- o-Hf₀.₅Zr₀.₅O₂(100) on a-SiO₂, Hf atom (bonded to 7 O at 1.91 to 2.48 Å; 2.2 Å from the defect's centre; 1.1 Å into the orthorhombic Hf0.5Zr0.5O2 from the interface) at an O vacancy (charge +2; 1.8 Å into the orthorhombic Hf0.5Zr0.5O2 from the interface) in a stack: r²SCAN ΔSCF on HSE06 geometries (remark: atoms' shifts narrowly missed their lab check; one small model of the interface; the alloy is an ordered stand-in; the frozen core made Hf's shifts 21% too large in test molecules) defect-induced shift in the Hf 4f binding energy of the same atom 0.71 eV
- amorphous HfO2 on amorphous SiO2, Hf atom (bonded to 5 O at 1.90 to 2.14 Å; 2.4 Å from the defect's centre; 0.6 Å into the amorphous HfO2 from the interface) at an O vacancy (charge +2; 2.7 Å into the amorphous HfO2 from the interface) in a stack: HSE06 ΔSCF (remark: atoms' shifts narrowly missed their lab check; one small model of the interface; includes a wider rearrangement of the stack; the frozen core made Hf's shifts 21% too large in test molecules) Hf 4f binding energy shift relative to the average inside the defect-free amorphous HfO₂ 0.69 eV
- monoclinic HfO2 in P21/c, Pd on Hf's site, charge -2, atom: Hf with 7 O at 1.95 to 2.28 Å, 4.0 Å from the defect: PBEsol ΔSCF on r²SCAN geometries (remark: such values missed their lab check, which had only other elements; the frozen core may make Hf's shifts 10 to 20% too large) Hf 4f XPS chemical shift relative to the defect-free host -0.72 eV
- amorphous HfO2 on amorphous Al2O3, Hf atom (bonded to 7 O at 2.04 to 2.38 Å; 2.9 Å from the defect's centre; 3.2 Å into the amorphous HfO2 from the interface) at an O vacancy (charge +2; 1.7 Å into the amorphous HfO2 from the interface) in a stack: HSE06 ΔSCF (remark: atoms' shifts narrowly missed their lab check; one small model of the interface; includes a wider rearrangement of the stack; the frozen core made Hf's shifts 21% too large in test molecules) defect-induced shift in the Hf 4f binding energy of the same atom 0.28 eV
- TiN(001)–amorphous HfO₂–TiN(001) junction with O added at an areal density of 5.2 nm⁻², Hf atom (bonded to 6 O at 1.95 to 2.20 Å; bonded to the added O; 3.9 Å into the amorphous HfO2 from the electrode's outer plane) at interstitial O (4.3 Å into the amorphous HfO2 from the electrode's outer plane) in a stack: PBEsol ΔSCF on r²SCAN geometries (remark: atoms' shifts narrowly missed their lab check; one small model of the interface; the stack has a lower, rebuilt form; includes a wider rearrangement of the stack; atoms move off their sites; the frozen core made Hf's shifts 21% too large in test molecules) defect-induced shift in the Hf 4f binding energy of the same atom -0.20 eV, Hf 4f core-level shift in the initial-state approximation, with respect to the same atom in the absence of the defect -0.22 eV, final-state component of the Hf 4f CLS vs. the same atom in the defect-free cell 0.02 eV
- HfO₂ film on the Si(001) substrate, Hf atom (bonded to 7 O at 1.96 to 2.67 Å; 6.9 Å into the amorphous HfO2 from the interface) in a stack: r²SCAN ΔSCF on HSE06 geometries (remark: atoms' shifts narrowly missed their lab check; one small model of the interface; the frozen core made Hf's shifts 21% too large in test molecules) Hf 4f CLS vs. mean BE inside a-HfO₂ -0.31 eV
- HfZrO4 in Pc, vacancy of O, polar orthorhombic phase, Hf and Zr in alternate (001) planes, charge -2, on the O site with 2 Hf at 2.13 to 2.25 Å and 2 Zr at 2.13 to 2.26 Å, atom: Hf with 6 O at 2.06 to 2.25 Å, 2.1 Å from the defect: r²SCAN ΔSCF (remark: such values missed their lab check, which had only other elements; the frozen core may make Hf's shifts 10 to 20% too large) Hf 4f XPS chemical shift relative to the defect-free host -1.79 eV, Hf 4f initial-state CLS vs. defect-free bulk -1.01 eV, final-state contribution to the Hf 4f core-level shift relative to the perfect crystal -0.78 eV
- amorphous HfO2 on monolayer WS2, Hf atom (bonded to 6 O at 1.96 to 2.17 Å; 5.2 Å into the amorphous HfO2 from the interface) in a stack: PBEsol ΔSCF on HSE06+D3(BJ) geometries (remark: atoms' shifts narrowly missed their lab check; one small model of the interface; the frozen core made Hf's shifts 21% too large in test molecules) Hf 4f CLS vs. mean BE inside a-HfO₂ -0.30 eV, Hf 4f binding energy shift without final-state screening, measured from the average line inside the amorphous HfO₂ -0.35 eV, final-state contribution to the Hf 4f core-level shift relative to the mean line inside the amorphous HfO₂ 0.05 eV
- low quartz (SiO₂), hafnium-boron pair (Hf_Si–B_Si), charge -1, atom: Hf with 4 O at 1.89 to 1.95 Å, part of the defect: HSE06 ΔSCF on r²SCAN geometries (remark: such values missed their lab check, which had only other elements; the frozen core may make Hf's shifts 10 to 20% too large) Hf 4f core-level binding energy shift relative to substitutional Hf on the Si site in charge state 0 -1.17 eV
- all-amorphous HfO₂-on-InGaZnO₄ stack, Hf atom (bonded to 6 O at 2.02 to 2.27 Å and 1 F at 2.19 Å; bonded to the added F; 2.2 Å into the amorphous HfO2 from the interface) at an O vacancy with added 2 F (charge +2; 0.9 Å into the amorphous HfO2 from the interface) in a stack: r²SCAN ΔSCF on HSE06 geometries (remark: atoms' shifts narrowly missed their lab check; one small model of the interface; includes a wider rearrangement of the stack; atoms move off their sites; the frozen core made Hf's shifts 21% too large in test molecules) Hf 4f binding energy shift relative to the average inside the defect-free amorphous HfO₂ 0.26 eV